DFT results

At the rev-vdW-DF2 level, the band of the Si-O stretch of O bonded to Ir and Si (mixed with the rock of CH2 bonded to two C; 2 modes per cell) at the reacting site after the step O-H* + Ir(EtCp)(cod) → O-Ir(cod)* + EtCpH (cod = 1,5-cyclooctadiene) on α-cristobalite SiO2(101) with 4.9 single silanols per nm² (1.6 nm² cell) (remark: such values missed their lab check in r2SCAN+rVV10; the product may have lower forms) shows a harmonic vibrational frequency (intensity-weighted average) of 985 cm⁻¹.